Computed values

Experiment gives Fe (Im-3m) a work function of 4.3 eV (single crystal, (111) face).
Task: estimate the DFT (LDA) result for the (111) facet of elemental iron [No. 225] (7.9 Å film) (remark: doubtful).
Answer: work function 5.09 eV

Task: estimate the DFT-PBEsol result for a two-dimensional (2D) nanosheet of TiSSe [No. 156] (2 layers) (remark: doubtful).
Answer: work function 5.59 eV

Task: estimate the DFT-r2SCAN result for the (010) facet of Hf3ZrCN [No. 38] (7.5 Å film).
Answer: work function 3.47 eV

Task: estimate the DFT (LDA) result for the (110) facet of pyrite-type cobalt ditelluride (6.7 Å film).
Answer: work function 4.96 eV

Q: What does DFT-r2SCAN give for the (100) facet of LuZrAu4 [No. 12] (13.3 Å film)?
A: The work function is 4.88 eV.

Task: estimate the DFT-r2SCAN result for the (001) facet of yttrium monophosphide [No. 225] (8.4 Å film).
Answer: work function 3.87 eV

Task: estimate the DFT-r2SCAN result for the (010) facet of TaWMo3 [No. 8] (8.9 Å film).
Answer: work function 4.64 eV

Task: estimate the DFT-r2SCAN result for the (100) facet of HfWO4 [No. 31] (7.6 Å film).
Answer: work function 2.76 eV

Q: What does RPBE give for a two-dimensional (2D) nanosheet of titanium(IV) sulfide [No. 164] (1 layer)?
A: The work function is 5.61 eV.

Q: What does DFT-PBE give for the (010) facet of Ni3AgZn4 [No. 65] (18.0 Å film)?
A: The work function is 4.42 eV.

Q: What does r2SCAN+rVV10 give for the (110) facet of TiNiCuZn [No. 99] (6.5 Å film)?
A: The work function is 4.44 eV.

Task: estimate the DFT-PBEsol result for the (110) facet of Sb4Se3Te3 [No. 2] (10.5 Å film) (remark: doubtful: the cells may differ in a second way, such as a distortion that only some of them made, so their differences needn't come from the stated change).
Answer: work function 5.25 eV

Q: What does DFT-r2SCAN give for the (100) facet of RuIr [No. 12] (4.4 Å film)?
A: The work function is 5.27 eV.

Q: What does r2SCAN+D3(BJ) give for a two-dimensional (2D) nanosheet of Cu2WP2Cl2 [No. 42] (4 layers) (remark: doubtful)?
A: The work function is 3.77 eV.

Task: estimate the DFT-r2SCAN result for the (100) facet of VTaO4 [No. 65] (13.2 Å film).
Answer: work function 4.56 eV

Q: What does vdW-DF give for the (100) surface of Al5N3As2 [I-4m2] (5.3 Å film)?
A: The work function is 4.09 eV.

Task: estimate the DFT-PBE result for the (010) facet of TiTa3NbC5 [No. 44] (8.9 Å film).
Answer: work function 3.60 eV

Experimentally, TaC (Fm-3m) has a work function of 3.93 eV (298 K).
Task: estimate the DFT-PBE result for the (11-20) facet of tantalum monocarbide [No. 194] (3.7 Å film).
Answer: work function 3.83 eV

Task: estimate the DFT-PBE result for the (110) surface of TaW2Mo2 [I4/mmm] (4.5 Å film).
Answer: work function 4.49 eV

Task: estimate the DFT-PBE result for a neutral vacant N site in a sheet of aluminium nitride (32-atom cell).
Answer: work function 2.64 eV

Q: What does PW91 give for the (11-20) surface of In2Bi [P63/mmc] (10.8 Å film)?
A: The work function is 3.85 eV.

Q: What does PW91 give for the (001) surface of InBi [P4/nmm] (19.5 Å film)?
A: The work function is 4.33 eV.

Q: What does DFT-PBEsol give for the (11-20) facet of CaMgGe2Si2 [No. 160] (5.8 Å film)?
A: The work function is 3.80 eV.

Task: estimate the DFT-r2SCAN result for the (100) surface of Ru2GeSi [P21] (9.6 Å film).
Answer: work function 4.63 eV

Task: estimate the DFT-PBEsol result for the (10-11) surface of Fe4Co [R-3m] (6.2 Å film) (remark: doubtful).
Answer: work function 4.80 eV

Task: estimate the WC result for the (11-20) surface of CuAl [R-3m] (4.1 Å film).
Answer: work function 4.33 eV

Task: estimate the DFT-PBE result for a two-dimensional (2D) nanosheet of NbWSe4 [No. 59] (2 layers).
Answer: work function 5.44 eV

Task: estimate the PBEsol+SOC result for the (111) facet of fluorite-type platinum dialuminide (13.6 Å film).
Answer: work function 4.26 eV

Experiment gives PtSi (Pnma) a work function of 5.4 eV (300 K).
Q: What does DFT-PBEsol give for the (010) surface of orthorhombic PtSi [Pnma] (3.6 Å film)?
A: The work function is 5.06 eV.

Task: estimate the DFT-PBEsol result for the (111) surface of L12 PdCu3 [Pm-3m] (10.6 Å film).
Answer: work function 5.01 eV

Q: What does DFT-r2SCAN give for a thin (110)-oriented layer of Li2GaPTe (about 10 Å thick (on the ordered crystal's own axes))?
A: The work function is 4.69 eV.

Q: What does vdW-DF-cx give for the (111) facet of SrBi3 [No. 221] (14.4 Å film)?
A: The work function is 3.55 eV.